Calculated properties

At the RPBE level, N diffusion along the coincidence interface of Cu(111) with N-terminated wurtzite AlN(000-1) (13:9 lattice match, 13.9° rotation, strains of -2.2% and -2.2% in AlN) (remark: the same calculation in r2SCAN missed its lab check; an idealized interface; the cell's two interfaces act on each other across the thin layer) shows an energy of the substitutional N above the most stable state of N there of 0.00 eV and an energy of the interstitial N above the most stable state of N there of 0.01 eV.
At the DFT-PBEsol level, N diffusion along the coincidence interface of Ru(0001) with N-terminated WC-type TaN(0001) (matched at 16:13 surface cells, rotated by 13.9°, TaN strained by 2.2% and 2.2%) (remark: the same calculation in r2SCAN missed its lab check; an idealized interface) shows an energy of the substitutional N above the most stable state of N there of 0.00 eV.